Computed values

| Crystal | Space group | System | Method | N(E) within ~0.2 eV of E_F [states/eV per atom] | Strain energy per atom [meV atom⁻¹] | Average in-plane stress (tensile positive) [GPa] |
|---|---|---|---|---|---|---|
| vanadium sulfide (VS) | Pnma | under biaxial strain of -0.5% in the (001) plane | vdW-DF2 | 0.894 | 0.678 | -0.886 |